DFT results

According to r2SCAN+DMFT on the frontier bands at 600 K, orthorhombic sodium yttrium vanadium oxide NaYV₂O₆ in No. 26 (bands: r2scan, kelvin: 600) has a single-axis instantaneous local moment (frontier-band DMFT) of 1.02 μ_B. According to r²SCAN, YScMnNiIr in Pmn21 has a formation enthalpy of -0.59 eV/atom. At the r2SCAN+DMFT at 600 K with a fixed double counting, paramagnetic level, cubic intermetallic NiPd₃ in No. 221 (double counting: fixed, bands: r2scan, kelvin: 600) shows an energy gap from paramagnetic DMFT of 0.0 eV, a maximum single-axis long-lived local moment of the paramagnetic phase from DMFT of 0.72 μ_B and a largest single-axis instantaneous local moment from dynamical mean-field theory of 1.04 μ_B. At the r²SCAN level, orthorhombic intermetallic Co₃Ni₄Pt in No. 38 shows a bulk modulus K of 224 GPa. At the r²SCAN level, monoclinic potassium lanthanum nickel nitride KLaNiN₂ in No. 12 shows a formation enthalpy of -0.65 eV/atom. According to r2SCAN+rVV10, cubic intermetallic Ba₂HgSn in No. 225 has a calculated minimum direct band gap of 0.30 eV. At the r2SCAN+rVV10 level, tetragonal CdIn₂GeAs₄ in No. 111 shows a magnetic moment per atom of 0.00 μB per atom. According to HSE, monoclinic sodium cadmium zirconium oxide Na₂CdZrO₄ in No. 13 has a calculated band gap of 4.33 eV. At the r2SCAN+U+rVV10 level, triclinic TiO₂(N₂O₄) in No. 2 shows a cell volume per atom of 12.6 Å^3/atom. According to r²SCAN, rhombohedral strontium tantalum copper arsenide SrTaCu₂As₃ in No. 160 has a calculated density of 7.51 g/cc, a signed distance to the hull of all other phases (positive above) of 192 meV/atom, a cohesive energy Ec of 4.18 eV/atom and an electronic density of states at the Fermi level N(EF) of 0.62 per eV per atom. At the r²SCAN level, Cr5AlC4 in P63/mmc (remark: the magnetic order is undecided) shows a maximum local magnetic moment of 1.93 μ_B, a μ0M of 0.23 T, an abs((N_↑ − N_↓)/(N_↑ + N_↓)) at EF of 22 % and an energetic preference for ferromagnetism over the lowest-lying alternative ordering of -54 meV per magnetic atom. At the r²SCAN level, monoclinic manganese molybdenum fluoride Mn₂MoF₇ in No. 5 shows a cell volume per atom of 13.3 Å^3/atom. According to HSE, Mg2ZnO3 in P-3m1 has a calculated minimum direct band gap of 5.08 eV. According to r²SCAN, Co3H2 in P-31c has a maximum local magnetic moment of 1.65 μ_B, a μ0M of 1.61 T, an abs((N_↑ − N_↓)/(N_↑ + N_↓)) at EF of 76 % and an energetic preference for ferromagnetism over the lowest-lying alternative ordering of 93 meV per magnetic atom. At the HSE level, orthorhombic potassium vanadium oxide K₃V₂O₆ in No. 65 shows a cell volume per atom of 14.2 Å^3/atom. According to r²SCAN, the (001) surface of BaCo2N2 in I4/mcm has a surface energy γ of 0.79 J/m^2. At the HSE level, tetragonal radium gold sulfide RaAu₂S₂ in No. 141 shows a calculated minimum direct band gap of 2.73 eV. At the HSE level, hexagonal AlO(NO₃) in No. 176 shows a calculated band gap of 5.14 eV. At the r2SCAN+rVV10 level, Li7Ag3Ga2Sn4 in P-43m shows a calculated density of 5.74 g/cc, a signed distance to the hull of all other phases (positive above) of 44 meV/atom, a cohesive energy Ec of 2.85 eV/atom and an electronic density of states at the Fermi level N(EF) of 0.21 per eV per atom. At the GGA-PBEsol level, monoclinic calcium manganese nitride CaMnN₂ in No. 14 shows a calculated density of 3.98 g/cc, a signed distance to the hull of all other phases (positive above) of 3 meV/atom and an electronic density of states at the Fermi level N(EF) of 0.58 per eV per atom. At the r2SCAN+U level, rhombohedral erbium manganese oxide ErMnO₃ in No. 146 (remark: 4f moments left out) shows a magnetic moment per atom of 0.80 μB per atom. According to r2SCAN+rVV10, cubic Ge₃As₄ in No. 215 has a cell volume per atom of 23.0 Å^3/atom. According to r²SCAN, tetragonal Fe₄CoB₂P in No. 140 has a calculated density of 7.35 g/cc, a signed distance to the hull of all other phases (positive above) of 59 meV/atom, a cohesive energy Ec of 5.16 eV/atom and an electronic density of states at the Fermi level N(EF) of 0.79 per eV per atom. According to GGA-PBEsol, tetragonal magnesium iron hydride Mg₅Fe₃H₂₀ in No. 82 has a formation enthalpy of -0.29 eV/atom. At the HSE level, orthorhombic B₄C in No. 36 shows a calculated band gap of 4.04 eV. Measurements on B4C (R-3m) find a band gap of 2.09 eV (boron carbide, exact stoichiometry not stated; later revised value). At the r2SCAN+rVV10 level, orthorhombic Sb in No. 74 (spin polarisation off) shows a calculated density of 6.64 g/cc, a cohesive energy Ec of 2.79 eV/atom and an electronic density of states at the Fermi level N(EF) of 0.073 per eV per atom. In the lab, Sb (R-3m) shows a cohesive energy of 2.75 eV per atom (experimental). In the lab, Sb (alpha (grey), rhombohedral, R-3m) shows a density of 6.68 g/cm³ (298 K). At the r²SCAN level, trigonal intermetallic Sc₂Mg₃Co₃ in No. 164 shows a calculated density of 4.06 g/cc, a signed distance to the hull of all other phases (positive above) of 50 meV/atom, a cohesive energy Ec of 3.55 eV/atom and an electronic density of states at the Fermi level N(EF) of 0.67 per eV per atom. At the r²SCAN level, orthorhombic tantalum nitride Ta₃N₄ in No. 38 shows a formation enthalpy of -1.26 eV/atom. At the r²SCAN level, monoclinic intermetallic CaCo₃Cu₅ in No. 10 shows a formation enthalpy of -0.02 eV/atom. According to r²SCAN, TiMn2N in I4/mmm has a formation enthalpy of -0.93 eV/atom. At the r2SCAN+U level, orthorhombic dysprosium nickel platinum oxide DyNiPtO₄ in No. 62 shows a formation enthalpy of -1.81 eV/atom. At the r2SCAN+U level, monoclinic Cu₂O(SeO₃) in No. 9 shows a cell volume per atom of 12.4 Å^3/atom.